{"compound": "Ba₃In₃Al₂", "space_group": "#63", "system": "(010) facet", "method": "r2SCAN meta-GGA", "adsorption energy of whole NH3 in r2SCAN [eV]": -0.58}
{"compound": "ZnMo₂O₄", "space_group": "#46", "system": "(110) facet", "method": "r2SCAN meta-GGA", "adsorption energy of whole NH3 in r2SCAN [eV]": -1.59}
{"compound": "La₄Ni₃Au", "space_group": "#25", "system": "(001) facet", "method": "r2SCAN meta-GGA", "adsorption energy of whole NH3 in r2SCAN [eV]": -0.64}
{"compound": "Zr2NiGa3", "space_group": "Cm", "system": "(31-1) surface", "method": "r2SCAN meta-GGA", "adsorption energy of whole NH3 in r2SCAN [eV]": -1.20}
{"compound": "SrCu₄Si", "space_group": "#65", "system": "(110) facet", "method": "r2SCAN meta-GGA", "adsorption energy of whole NH3 in r2SCAN [eV]": -0.66}
{"compound": "CaNiIn₄", "space_group": "#51", "system": "(211) facet", "method": "r2SCAN meta-GGA", "adsorption energy of whole NH3 in r2SCAN [eV]": -0.99}
{"compound": "CrB-type YSi", "space_group": "Cmcm", "system": "(010) surface", "method": "r2SCAN meta-GGA", "adsorption energy of whole NH3 in r2SCAN [eV]": -0.89}
{"compound": "alpha-ThSi2-type LaGe₂", "system": "(112) facet", "method": "r2SCAN meta-GGA", "adsorption energy of whole NH3 in r2SCAN [eV]": -0.88}